Simulation summary

Task: estimate the r2SCAN result for InAl2N3 (P-3m1) (+3% uniaxial strain parallel to [1-100]).
Answer: calculated lowest direct band-gap energy E_dir 3.225 eV

Task: estimate the PBEsol result for Ti3Ru3Ir2RhAl3 (Imm2) (remark: doubtful: the gap is so narrow that the bands may be crossed or inverted).
Answer: calculated band gap 0.06 eV